Calculations on Pd4As(001) surface in P-421c (thickness t = 5.7 Å) with HSEsol (remark: doubtful: it includes the strain energy of another functional's geometry) yield a γ_surf of 1.65 J m-2.